| Crystal | Space group | System | Method | Remark | Result |
|---|---|---|---|---|---|
| ScCu₂Zn | Pm3̄m | - | DFT (LDA) | doubtful: it includes the strain energy of another functional's geometry | relative energy E_rel (reference: Fm3̄m ordering) 71.08 meV per atom |
| ScInN2 | P3m1 | -2.4% uniaxial strain along [0001] | DFT (r2SCAN) | - | average volume per atom 14.7 Å3/atom |
| Fe2P2O7 | C2/m | -0.5% uniaxial strain along [010] | TASK | - | total magnetic moment per atom 0.73 Bohr magnetons per atom |
| KAlSe2 | I4/mcm | - | DFT-PBEsol | - | average volume per atom 25.4 Å3/atom |
| AgAu₃Ge | C2/c | - | DFT-PBEsol | - | average Ge-site bond length (12 nearest neighbors) 2.891 angstrom |
| BaSr₂SnO | P4/mmm | - | MACE-MPA-0+D3(BJ) (machine-learned potential) | - | Voigt–Reuss–Hill shear modulus 34.17 GPa; Young's modulus (Voigt–Reuss–Hill average) 82.60 GPa; elastic stiffness constant C11 86.34 GPa; elastic stiffness constant C12 32.33 GPa; elastic stiffness constant C13 23.61 GPa; elastic stiffness constant C33 93.43 GPa |
| TaAg₈ | I4/mmm | - | DFT-PBEsol | - | density ρ 11.48 g/cc; mean nearest-neighbour distance 2.829 angstrom; unit-cell edge length a 8.824 angstrom; lattice parameter c 3.879 angstrom; average Ta-site bond length (12 nearest neighbors) 2.858 angstrom |
| O | P4₂/mnm | at 3 GPa | ωB97X | - | total magnetic moment per atom 1.00 Bohr magnetons per atom |
| PbZn₄S₅ | I4/mmm | - | DFT (r2SCAN) | - | average volume per atom 18.6 Å3/atom |
| TiZrS2Se2 | P-3m1 | - | HSE06+D3(BJ) | - | computed band-gap energy 0.74 eV |
| MnFe4Co3 | Pmm2 | - | hybrid DFT (HSE06) | doubtful: it relaxed to a cell whose proportions differ from the given one's by over 8% | total magnetic moment per atom 2.61 Bohr magnetons per atom |
| MgIrRuNiC | Pmmm | - | DFT (LDA) | - | average volume per atom 12.1 Å3/atom |